monoclinic HgBO2 (space group C2, monoclinic); the Bethe-Salpeter equation (on r2SCAN's bands); lowest singlet exciton binding energy from the Bethe–Salpeter equation 0.987 eV; E(first bright exciton) − E(S_1) 0.000 meV; total oscillator strength of the lowest bright exciton 6.35 per nm³; lowest bright exciton oscillator strength for optimally polarised light 19.0 per nm³; singlet–triplet exchange splitting of the lowest exciton 599.4 meV
rhombohedral TiK3RbS4 (space group R3m, rhombohedral); the Bethe-Salpeter equation (on r2SCAN's bands); lowest singlet exciton binding energy from the Bethe–Salpeter equation 2.342 eV; E(first bright exciton) − E(S_1) 179 meV; total oscillator strength of the lowest bright exciton 0.14 per nm³; lowest bright exciton oscillator strength for optimally polarised light 0.4 per nm³; singlet–triplet exchange splitting of the lowest exciton 237.6 meV
monoclinic GaBrCl (space group C2/m, monoclinic); the Bethe-Salpeter equation (on r2SCAN's bands); lowest singlet exciton binding energy from the Bethe–Salpeter equation 0.743 eV; E(first bright exciton) − E(S_1) 0.000 meV; total oscillator strength of the lowest bright exciton 5.07 per nm³; lowest bright exciton oscillator strength for optimally polarised light 15.2 per nm³; singlet–triplet exchange splitting of the lowest exciton 425.3 meV
Li8SnO6 (space group R-3); the Bethe-Salpeter equation (on r2SCAN's bands); lowest singlet exciton binding energy from the Bethe–Salpeter equation 0.942 eV; E(first bright exciton) − E(S_1) 105 meV; energy spacing from the lowest singlet exciton (S_1) to the first nondark one 105 meV; total oscillator strength of the lowest bright exciton 3.21 per nm³; lowest bright exciton oscillator strength for optimally polarised light 4.8 per nm³; singlet–triplet exchange splitting of the lowest exciton 288.6 meV
trigonal NaK2H3 (space group P-3m1, trigonal); the Bethe-Salpeter equation (on r2SCAN's bands); lowest singlet exciton binding energy from the Bethe–Salpeter equation 1.052 eV; E(first bright exciton) − E(S_1) 0.000 meV; total oscillator strength of the lowest bright exciton 8.85 per nm³; lowest bright exciton oscillator strength for optimally polarised light 13.3 per nm³; singlet–triplet exchange splitting of the lowest exciton 380.3 meV
triclinic GaScAg2F12 (space group P-1, triclinic); the Bethe-Salpeter equation (on r2SCAN's bands); lowest singlet exciton binding energy from the Bethe–Salpeter equation 1.473 eV; energy of the first bright exciton relative to the lowest singlet 516 meV; total oscillator strength of the lowest bright exciton 0.84 per nm³; lowest bright exciton oscillator strength for optimally polarised light 2.5 per nm³; singlet–triplet exchange splitting of the lowest exciton 526.9 meV
cubic AlOsNaH6 (space group F-43m, cubic); the Bethe-Salpeter equation (on r2SCAN's bands); lowest singlet exciton binding energy from the Bethe–Salpeter equation 0.416 eV; E(first bright exciton) − E(S_1) 129 meV; total oscillator strength of the lowest bright exciton 0.34 per nm³; singlet–triplet exchange splitting of the lowest exciton 17.7 meV
tetragonal RbN4Br (space group I4/mmm, tetragonal); the Bethe-Salpeter equation (on r2SCAN's bands); lowest singlet exciton binding energy from the Bethe–Salpeter equation 1.506 eV; E(first bright exciton) − E(S_1) 0.000 meV; total oscillator strength of the lowest bright exciton 1.16 per nm³; lowest bright exciton oscillator strength for optimally polarised light 3.5 per nm³
Sb2O3 (space group Pnma); the Bethe-Salpeter equation (on r2SCAN's bands); lowest singlet exciton binding energy from the Bethe–Salpeter equation 0.400 eV; E(first bright exciton) − E(S_1) 39 meV
tetragonal SrHCl (space group P4/nmm, tetragonal); the Bethe-Salpeter equation (on r2SCAN's bands); lowest singlet exciton binding energy from the Bethe–Salpeter equation 0.534 eV; E(first bright exciton) − E(S_1) 0.000 meV; energy spacing from the lowest singlet exciton (S_1) to the first nondark one 0.000 meV; total oscillator strength of the lowest bright exciton 0.82 per nm³; lowest bright exciton oscillator strength for optimally polarised light 2.5 per nm³; singlet–triplet exchange splitting of the lowest exciton 402.8 meV
orthorhombic Br3Cl (space group Pma2, orthorhombic); the Bethe-Salpeter equation (on r2SCAN's bands); lowest singlet exciton binding energy from the Bethe–Salpeter equation 1.239 eV; E(first bright exciton) − E(S_1) 90 meV; total oscillator strength of the lowest bright exciton 0.36 per nm³; lowest bright exciton oscillator strength for optimally polarised light 1.1 per nm³; singlet–triplet exchange splitting of the lowest exciton 515.4 meV
ilmenite-type SnMgO3; the Bethe-Salpeter equation (on r2SCAN's bands); lowest singlet exciton binding energy from the Bethe–Salpeter equation 0.337 eV; E(first bright exciton) − E(S_1) 0.000 meV; energy spacing from the lowest singlet exciton (S_1) to the first nondark one 0.000 meV
monoclinic ScAgF6 (space group P21/c, monoclinic); the Bethe-Salpeter equation (on r2SCAN's bands); lowest singlet exciton binding energy from the Bethe–Salpeter equation 1.463 eV; E(first bright exciton) − E(S_1) 530 meV; total oscillator strength of the lowest bright exciton 0.97 per nm³; lowest bright exciton oscillator strength for optimally polarised light 2.9 per nm³; singlet–triplet exchange splitting of the lowest exciton 496.1 meV
monoclinic TiLuNa3O5 (space group C2, monoclinic); the Bethe-Salpeter equation (on r2SCAN's bands); lowest singlet exciton binding energy from the Bethe–Salpeter equation 1.332 eV; E(first bright exciton) − E(S_1) 313 meV; energy spacing from the lowest singlet exciton (S_1) to the first nondark one 120 meV; total oscillator strength of the lowest bright exciton 0.13 per nm³; lowest bright exciton oscillator strength for optimally polarised light 0.4 per nm³; singlet–triplet exchange splitting of the lowest exciton 121.3 meV
trigonal GeO2 (space group P-31m, trigonal), gap: G0W0; the Bethe-Salpeter equation (on r2SCAN's bands); lowest singlet exciton binding energy from the Bethe–Salpeter equation 1.130 eV; E(first bright exciton) − E(S_1) 0.000 meV; total oscillator strength of the lowest bright exciton 0.29 per nm³; lowest bright exciton oscillator strength for optimally polarised light 0.4 per nm³; singlet–triplet exchange splitting of the lowest exciton 314.6 meV
Li2P2S6 (space group C2/m); the Bethe-Salpeter equation (on r2SCAN's bands); lowest singlet exciton binding energy from the Bethe–Salpeter equation 0.739 eV; E(first bright exciton) − E(S_1) 523 meV; singlet–triplet exchange splitting of the lowest exciton 185.3 meV
monoclinic ordered K0.2Na0.8Cl (space group C2/m, monoclinic); the Bethe-Salpeter equation (on r2SCAN's bands); lowest singlet exciton binding energy from the Bethe–Salpeter equation 1.007 eV; E(first bright exciton) − E(S_1) 0.000 meV; energy spacing from the lowest singlet exciton (S_1) to the first nondark one 0.000 meV; total oscillator strength of the lowest bright exciton 3.83 per nm³; lowest bright exciton oscillator strength for optimally polarised light 11.5 per nm³; singlet–triplet exchange splitting of the lowest exciton 131.0 meV
triclinic HgRbGeF6 (space group P-1, triclinic); the Bethe-Salpeter equation (on r2SCAN's bands); lowest singlet exciton binding energy from the Bethe–Salpeter equation 2.440 eV; E(first bright exciton) − E(S_1) 30 meV; energy spacing from the lowest singlet exciton (S_1) to the first nondark one 0.000 meV; total oscillator strength of the lowest bright exciton 0.25 per nm³; lowest bright exciton oscillator strength for optimally polarised light 0.8 per nm³; singlet–triplet exchange splitting of the lowest exciton 1226.8 meV
GaAsO4 (space group I-4), gap: G0W0; the Bethe-Salpeter equation (on r2SCAN's bands); lowest singlet exciton binding energy from the Bethe–Salpeter equation 1.373 eV; E(first bright exciton) − E(S_1) 469 meV; energy spacing from the lowest singlet exciton (S_1) to the first nondark one 0.000 meV; total oscillator strength of the lowest bright exciton 3.15 per nm³; lowest bright exciton oscillator strength for optimally polarised light 9.5 per nm³; singlet–triplet exchange splitting of the lowest exciton 444.6 meV
monoclinic AuAgCl4 (space group C2/c, monoclinic); the Bethe-Salpeter equation (on r2SCAN's bands); lowest singlet exciton binding energy from the Bethe–Salpeter equation 0.366 eV; E(first bright exciton) − E(S_1) 89 meV; singlet–triplet exchange splitting of the lowest exciton 193.6 meV
tetragonal InKCl4 (space group I41/a, tetragonal), gap: HSE06; the Bethe-Salpeter equation (on r2SCAN's bands); lowest singlet exciton binding energy from the Bethe–Salpeter equation 1.488 eV; E(first bright exciton) − E(S_1) 14 meV; total oscillator strength of the lowest bright exciton 0.45 per nm³; lowest bright exciton oscillator strength for optimally polarised light 0.7 per nm³; singlet–triplet exchange splitting of the lowest exciton 302.1 meV
tetragonal ordered Rb0.5Na0.5H (space group P4/nmm, tetragonal); the Bethe-Salpeter equation (on r2SCAN's bands); lowest singlet exciton binding energy from the Bethe–Salpeter equation 1.131 eV; E(first bright exciton) − E(S_1) 126 meV; total oscillator strength of the lowest bright exciton 4.48 per nm³; lowest bright exciton oscillator strength for optimally polarised light 6.7 per nm³; singlet–triplet exchange splitting of the lowest exciton 554.9 meV
Cs2KYF6 (space group Fm-3m); the Bethe-Salpeter equation (on r2SCAN's bands); lowest singlet exciton binding energy from the Bethe–Salpeter equation 1.659 eV; E(first bright exciton) − E(S_1) 81 meV; total oscillator strength of the lowest bright exciton 0.65 per nm³; singlet–triplet exchange splitting of the lowest exciton 280.1 meV
tetragonal BaNaRbH4 (space group I4mm, tetragonal); the Bethe-Salpeter equation (on r2SCAN's bands); lowest singlet exciton binding energy from the Bethe–Salpeter equation 0.719 eV; singlet–triplet exchange splitting of the lowest exciton 354.0 meV
cubic ordered Rb0.25K0.75Br (space group Pm-3m, cubic); the Bethe-Salpeter equation (on r2SCAN's bands); lowest singlet exciton binding energy from the Bethe–Salpeter equation 0.931 eV; E(first bright exciton) − E(S_1) 0.000 meV; energy spacing from the lowest singlet exciton (S_1) to the first nondark one 0.000 meV; total oscillator strength of the lowest bright exciton 7.72 per nm³; lowest bright exciton oscillator strength for optimally polarised light 7.7 per nm³; singlet–triplet exchange splitting of the lowest exciton 141.3 meV
hexagonal CsCl·3H2O (space group P-6, hexagonal), gap: G0W0; the Bethe-Salpeter equation (on r2SCAN's bands); lowest singlet exciton binding energy from the Bethe–Salpeter equation 1.998 eV; E(first bright exciton) − E(S_1) 0.000 meV; energy spacing from the lowest singlet exciton (S_1) to the first nondark one 0.000 meV; total oscillator strength of the lowest bright exciton 0.22 per nm³; lowest bright exciton oscillator strength for optimally polarised light 0.3 per nm³; singlet–triplet exchange splitting of the lowest exciton 447.4 meV
orthorhombic CrAuRbO4 (space group Cmcm, orthorhombic); the Bethe-Salpeter equation (on r2SCAN's bands); lowest singlet exciton binding energy from the Bethe–Salpeter equation 0.691 eV; energy spacing from the lowest singlet exciton (S_1) to the first nondark one 294 meV; singlet–triplet exchange splitting of the lowest exciton 151.8 meV
SeO2 (space group P42/mbc); the Bethe-Salpeter equation (on r2SCAN's bands); lowest singlet exciton binding energy from the Bethe–Salpeter equation 1.109 eV; E(first bright exciton) − E(S_1) 19 meV; energy spacing from the lowest singlet exciton (S_1) to the first nondark one 19 meV; total oscillator strength of the lowest bright exciton 3.64 per nm³; lowest bright exciton oscillator strength for optimally polarised light 10.9 per nm³; singlet–triplet exchange splitting of the lowest exciton 565.3 meV
wolframite-type VInO4 (space group P2/c, monoclinic); the Bethe-Salpeter equation (on r2SCAN's bands); lowest singlet exciton binding energy from the Bethe–Salpeter equation 0.390 eV; E(first bright exciton) − E(S_1) 0.000 meV; total oscillator strength of the lowest bright exciton 0.59 per nm³; singlet–triplet exchange splitting of the lowest exciton 55.4 meV
tetragonal BiAsO4 (space group I41/amd, tetragonal); the Bethe-Salpeter equation (on r2SCAN's bands); lowest singlet exciton binding energy from the Bethe–Salpeter equation 0.465 eV; E(first bright exciton) − E(S_1) 0.000 meV; total oscillator strength of the lowest bright exciton 7.07 per nm³; lowest bright exciton oscillator strength for optimally polarised light 10.6 per nm³; singlet–triplet exchange splitting of the lowest exciton 226.3 meV
orthorhombic LiBO2 (space group Cmc21, orthorhombic), gap: G0W0; the Bethe-Salpeter equation (on r2SCAN's bands); lowest singlet exciton binding energy from the Bethe–Salpeter equation 1.104 eV; E(first bright exciton) − E(S_1) 44 meV; total oscillator strength of the lowest bright exciton 2.56 per nm³; lowest bright exciton oscillator strength for optimally polarised light 7.7 per nm³; singlet–triplet exchange splitting of the lowest exciton 30.8 meV
cubic Cs6OSe2 (space group Fm-3m, cubic); the Bethe-Salpeter equation (on r2SCAN's bands); lowest singlet exciton binding energy from the Bethe–Salpeter equation 0.251 eV; E(first bright exciton) − E(S_1) 215 meV; singlet–triplet exchange splitting of the lowest exciton 2.9 meV